{"compound": "RbCd4As3", "space_group": "#123", "system": "temperature: 300, doping: 20", "method": "DFT-r2SCAN", "complexity factor Nv*K* at an electron doping level of 10²⁰ cm⁻³ and T = 300 K": 4.4, "best-to-worst-axis S²σ ratio at room temperature, at the electron concentration that maximises the best-axis S²σ": 4.8, "complexity factor (p-type, 10²⁰ carriers/cm³, 300 K)": 0.8, "p-type PF_best/PF_worst at room temperature and the optimal doping for the best axis": 152.9}